First-principles data

- orthorhombic LaYO3 in No. 62: r2SCAN static permittivity 39 [experiment: LaYO3 (Pnma): static permittivity 29 (film, La2O3 and Y2O3 combined 1:1)]